- BaSc₂S₃ in P3̄m1, (112̄0) facet, t_film = 5.7 Å: DFT-r2SCAN electronic density of states near the Fermi level (within about 0.2 eV) 0.442 states/eV per atom
- TaCo₂Al₅ in I4/mmm, (100) facet, t_film = 3.9 Å: DFT-r2SCAN electronic density of states near the Fermi level (within about 0.2 eV) 0.592 states/eV per atom, DOS spin polarization near EF -21.31 %, maximum local spin moment 1.347 μB